DFT results

GaSF in R3m (at 4 GPa) was studied in r2SCAN+D3(BJ), where its lowest zone-center optical phonon frequency (negative if imaginary) equals 116.8 cm-1.